First-principles data

Task: estimate the GGA-PBE result for PtNi7Si8 (Cm).
Answer: theoretical band gap 0.00 eV

Q: What does LDA (VWN) give for tetragonal PbZrBa$_{2}$O$_{6}$ (#123)?
A: The theoretical band gap is 0.55 eV.

Q: What does GGA-PBEsol give for ZrPtSi (Pnma)?
A: The theoretical band gap is 0.00 eV.

Task: estimate the GGA-PBEsol result for tetragonal Y$_{2}$MgGe$_{2}$ (#127) (+3% biaxial strain parallel to (100)).
Answer: theoretical band gap 0.00 eV

Task: estimate the GGA-PBEsol result for an atomically thin sheet of VMoTe$_{4}$.
Answer: theoretical band gap 0.00 eV

Q: What does r²SCAN give for Li3Pd (I4/mmm)?
A: The theoretical band gap is 0.00 eV.

Task: estimate the GGA-PBEsol result for orthorhombic Nb$_{2}$TaC$_{3}$ (#65).
Answer: theoretical band gap 0.00 eV

Q: What does GGA-PBEsol give for rhombohedral InScN$_{2}$ (#166) (+3% biaxial strain parallel to (11$\bar{2}$0), zero out-of-plane strain)?
A: The theoretical band gap is 1.57 eV.